| crystal | symmetry | system | functional | result |
|---|---|---|---|---|
| (110) SnPtO4 surface | No. 109 | 4.6 Å film | r2SCAN+rVV10 | ionization potential 6.92 eV |
| Sc2Bi2Sb2Te9 | Cm | sheet, 2 layers | vdW-DF-cx | electron affinity 4.21 eV |
| H2V2O5 | No. 12 | - | PBEsol | volume 9.1 Å³ per atom |
| Hg2Mg4SSe5 | No. 8 | - | PET-OMAD-S (machine-learned potential) | shear modulus (Hill average) 12.88 GPa; Young's modulus (Hill average) 35.44 GPa; highest zone-centre vibration of the computed cell 333.2 cm⁻¹; Poisson's ratio (Hill average) 0.376; longitudinal speed of sound in a polycrystal 3.651 km/s; transverse speed of sound in a polycrystal 1.629 km/s |